Crystal  Symmetry  System  Functional  Remark  Result
monoclinic HfO2  -  F incorporated on the O sublattice paired with Y incorporated on the Hf sublattice (FO–YHf), charge +1, spin 1/2, on the O site with 3 Hf at a mean 2.08 Å, about C1 symmetry, nucleus: O with 3 Hf at 2.06 to 2.17 Å, 2.51 Å from the atom with the most spin  PBEsol on HSE06 geometries  -  ¹⁷O isotropic hyperfine coupling constant -17.5 MHz; anisotropic ¹⁷O hyperfine coupling constant b (A∥ = a + 2b) -29.1 MHz; ¹⁷O nuclear quadrupole coupling e²Qq/h -2.82 MHz; site spin magnetisation (Voronoi-cell integration) 0.190 electrons
beta-Ga2O3  C2/m  Rh on Ga's site, charge +2, spin 1, on the Ga site with 6 O at a mean 2.00 Å, about Cs symmetry, nucleus: O with 1 Rh at 1.91 Å and 2 Ga at 1.91 Å, 1.91 Å from the atom with the most spin  PBEsol on HSE06 geometries  -  ¹⁷O isotropic hyperfine coupling constant -6.86 MHz; anisotropic ¹⁷O hyperfine coupling constant b (A∥ = a + 2b) -13.3 MHz; site spin magnetisation (Voronoi-cell integration) 0.209 electrons
hafnon (HfO4Si)  -  B incorporated on the Si sublattice paired with Y incorporated on the Hf sublattice (BSi–YHf), charge -1, spin 1/2, about Cs symmetry, nucleus: O with 1 Si at 1.63 Å and 2 Hf at 2.12 to 2.24 Å, 4.56 Å from the atom with the most spin, mean of 2 alike  PBEsol on HSE06 geometries  -  ¹⁷O isotropic hyperfine coupling constant -1.99 MHz; anisotropic ¹⁷O hyperfine coupling constant b (A∥ = a + 2b) -3.65 MHz; site spin magnetisation (Voronoi-cell integration) 0.022 electrons
θ-Al2O3  C2/m, No. 12  interstitial H atom paired with an interstitial H atom (H_i–H_i), charge -1, spin 1/2, about C1 symmetry, nucleus: O with 4 Al at 1.83 to 2.01 Å, 2.24 Å from the atom with the most spin  DD-PBE0 on HSE06 geometries  this charge is never the stable one  ¹⁷O isotropic hyperfine coupling constant -26.6 MHz; anisotropic ¹⁷O hyperfine coupling constant b (A∥ = a + 2b) -5.30 MHz; ¹⁷O nuclear quadrupole coupling e²Qq/h -1.03 MHz; site spin magnetisation (Voronoi-cell integration) 0.029 electrons
baddeleyite (O2Zr)  -  C incorporated on the O sublattice paired with Ga incorporated on the Zr sublattice (CO–GaZr), charge 0, spin 1/2, on the O site with 3 Zr at a mean 2.09 Å, about C1 symmetry, nucleus: O with 4 Zr at 2.13 to 2.36 Å, 2.81 Å from the atom with the most spin  HSE  this charge is never the stable one  ¹⁷O isotropic hyperfine coupling constant -9.34 MHz; anisotropic ¹⁷O hyperfine coupling constant b (A∥ = a + 2b) -2.56 MHz; ¹⁷O nuclear quadrupole coupling e²Qq/h -1.10 MHz; nuclear quadrupole coupling asymmetry η 0.33; site spin magnetisation (Voronoi-cell integration) 0.018 electrons; integrated s spin density inside the atomic PAW sphere 0.001 electrons
HfO4Zr  Pc, No. 7  Si incorporated on the Hf sublattice paired with Si incorporated on the Hf sublattice (SiHf–SiHf), polar orthorhombic phase, Hf and Zr in alternate (001) planes, charge +1, spin 1/2, about C1 symmetry, nucleus: O with 1 Si at 1.75 Å and 2 Zr at 2.18 to 2.32 Å, 2.21 Å from the atom with the most spin  DD-PBE0 on HSE06 geometries  a lower, rearranged state exists  ¹⁷O isotropic hyperfine coupling constant -43.8 MHz; anisotropic ¹⁷O hyperfine coupling constant b (A∥ = a + 2b) -42.1 MHz; ¹⁷O nuclear quadrupole coupling e²Qq/h -2.91 MHz; site spin magnetisation (Voronoi-cell integration) 0.247 electrons
anatase O2Ti  -  Cr incorporated on the Ti sublattice (CrTi), charge +1, spin 1/2, about Cs symmetry, nucleus: O with 2 Ti at 1.93 to 1.96 Å and 1 Cr at 1.98 Å, 1.98 Å from the atom with the most spin  PBEsol on HSE06 geometries  -  ¹⁷O isotropic hyperfine coupling constant 1.22 MHz; anisotropic ¹⁷O hyperfine coupling constant b (A∥ = a + 2b) 1.12 MHz; ¹⁷O nuclear quadrupole coupling e²Qq/h -2.56 MHz; site spin magnetisation (Voronoi-cell integration) -0.007 electrons